Computed values

HSE06 gives a (100)-oriented ZrSnS4 surface (P21) (18.7 Å thick film) a computed electronic band gap of 1.42 eV.